- BiAuCs2 in #63: DFT (PBE) magnetic moment 0.00 μB per atom
- AlF3 in #191: r2SCAN meta-GGA computed least direct gap 9.58 eV; vs expt.: AlF3 (R-3c): band gap = 11.0 eV (approximate value)
- Be4YNaN4 in #140: r2SCAN+rVV10 volume 10.5 Å³ per atom
- Co3SiH in #140: r2SCAN meta-GGA volume 8.7 Å³ per atom
- Sc2CaSrO5 in #12: DFT (PBE) formation energy -3.21 eV per atom
- BaPbSiO6Se in #8: HSE06 hybrid DFT computed least direct gap 4.50 eV
- MgRbAs in #129: r2SCAN meta-GGA formation energy -0.83 eV per atom
- NaAs2F7 in #44, gap: HSE06, wavelength: 589, thickness: 500: r2SCAN+rVV10 with independent particles and HSE06's gap, at long wavelengths long-wave refractive index by independent particles 1.59, long-wave birefringence by independent particles 0.139